Simulation summary

r2SCAN meta-GGA gives CaSiN2 (space group P212121) a ρ of 3.35 g/cm3, an energy above the convex hull of competing phases of 16 meV per atom and a cohesive energy E_c of 5.51 eV/atom.

DFT (PBE) gives ordered Mg0.5Zn0.5Te (space group I-42d) a ρ of 4.48 g/cm3, an energy above the convex hull of competing phases of 12 meV per atom and a cohesive energy E_c of 2.52 eV/atom.